First-principles data

At the PBE+U level, BaZn2V2O8 (P-3m1) shows a net spin moment of 0.00 Bohr magnetons per atom.

At the PBE+U level, the calcium vanadium nickel oxide Ca2VNi3O8 (P2/c, No. 13) shows a net spin moment of 0.36 Bohr magnetons per atom.

According to r²SCAN, rutile molybdenum dioxide (on the lattice of PtO2) has a net spin moment of 0.67 Bohr magnetons per atom.

According to LAK, Mn2SSe (P-6m2, No. 187) (-1% uniaxial strain along [1-100]) has a net spin moment of 0.00 Bohr magnetons per atom.

At the PBE+D2 level, a two-dimensional crystal of H2MnO2 (+2% biaxial strain in its plane) shows a net spin moment of 1.00 Bohr magnetons per atom.

At the LDA level, the vanadium platinum telluride VPtTe4 (P2/m, No. 10) (+1.5% biaxial strain in the (100) plane) shows a net spin moment of 0.27 Bohr magnetons per atom.

According to PBE+U, the rubidium nickel tin fluoride Rb2Ni3SnF12 (R-3m, No. 166) has a net spin moment of 0.11 Bohr magnetons per atom.

According to PBE+U, the rubidium manganese indium fluoride RbMnInF6 (Imma, No. 74) has a net spin moment of 0.00 Bohr magnetons per atom.

At the PBE level, the vanadium nickel boride V4Ni2B (Fd-3m, No. 227) shows a net spin moment of 0.11 Bohr magnetons per atom.

At the r²SCAN level, magnesium chromite (I4_1/amd, No. 141) (+1% biaxial strain in the (001) plane) shows a net spin moment of 0.00 Bohr magnetons per atom.

At the PBE level, IrCo7 (P-6m2) shows a net spin moment of 1.43 Bohr magnetons per atom.

According to r²SCAN, the beryllium nickel oxide BeNi2O4 (Fd-3m, No. 227) has a net spin moment of 0.29 Bohr magnetons per atom.

At the HSE06 level, the hafnium zirconium vanadium oxide Hf2ZrVO8 (Cmmm, No. 65) shows a net spin moment of 0.08 Bohr magnetons per atom.

According to PBE, MnFePt3Ni3 (P-4m2) (-1.5% biaxial strain in the (001) plane) has a net spin moment of 1.24 Bohr magnetons per atom.

According to PBE+D3(BJ), nickel bromide (R-3m, No. 166) (+0.8% biaxial strain in the (0001) plane) has a net spin moment of 0.67 Bohr magnetons per atom.

According to PBE, the barium ruthenium vanadium oxide Ba2RuVO6 (P4/mmm, No. 123) (+1% uniaxial strain along [110]) has a net spin moment of 0.15 Bohr magnetons per atom.